DFT results

| Formula | Symmetry | System | Method | Photodetector bandwidth [GHz] | Photodiode quantum efficiency (QE) at 980 nm [%] | Bandwidth × quantum efficiency [GHz] | Photocurrent density at saturation [A/cm²] |
|---|---|---|---|---|---|---|---|
| SrCa$_{2}$PbSe$_{4}$ | P4/mmm, no. 123 | wavelength: 980, thickness: 1000, diameter: 20, bias: 1, gap: HSE06, bands: hse06 | a photodiode's simulation (drift-diffusion, with HSE06's gap and carriers and r2SCAN's spectrum) | 19.62 | 100 | 19.58 | 1691.6 |